r²SCAN+rVV10 run on SiH(NMe2)3 adsorbed on fluorinated wurtzite ZnO(10-10), with 11.9 F per nm², molecular adsorption, coverage 0.75 nm⁻² (remark: the surface is metastable, as it has a lower form; a bond of the surface opens) finished: shortest N-Zn bond length between adsorbate and surface = 2.01 angstrom, maximum adsorption-induced Si–N bond length change = 0.114 angstrom, maximum adsorption-induced C–N bond length change = 0.039 angstrom